Computed values

AgPtCu2 (P2/c), 2 + 2 superlattice by PBEsol → density of states N(E) averaged over approximately E_F ± 0.4 eV 0.384 states/eV per atom
IrNi4 (I4/m, no. 87) by PBEsol+SOC → density of states N(E) averaged over approximately E_F ± 0.4 eV 1.632 states/eV per atom, largest on-site spin moment 0.246 μ_B, maximum magnitude of the site-projected orbital moment 0.048 μ_B
Ni2CuPb (Pmmn, no. 59) by LDA → density of states N(E) averaged over approximately E_F ± 0.4 eV 0.599 states/eV per atom
Ba2Ca2Mg3Cd (Fmmm), 1 + 1 superlattice by PBEsol+D3(BJ) → density of states N(E) averaged over approximately E_F ± 0.4 eV 0.866 states/eV per atom
LaNb2Si2C (P4/mmm) by HSE06 → density of states N(E) averaged over approximately E_F ± 0.4 eV 0.412 states/eV per atom
ZrRhPdAg (Pmmm, no. 47) by LDA → density of states N(E) averaged over approximately E_F ± 0.4 eV 0.335 states/eV per atom
WNbSe2S2 (P-6m2, no. 187), superlattice with 2/2 periodicity by rSCAN → density of states N(E) averaged over approximately E_F ± 0.4 eV 0.451 states/eV per atom
Mo2CoNi (Pmm2, no. 25) by LDA → density of states N(E) averaged over approximately E_F ± 0.4 eV 0.893 states/eV per atom